DFT (PBEsol) predicts that trigonal ZnNbF6 in P312 (at 10 GPa) has a density of states within about 0.2 eV of the Fermi energy of 1.202 states/eV per atom.
r²SCAN+D3(BJ)+SOC predicts that cubic SrAl in Pm-3m (remark: doubtful) has a density of states within about 0.2 eV of the Fermi energy of 0.564 states/eV per atom and a Fermi velocity averaged over the Fermi surface of 7.283 10⁵ m/s.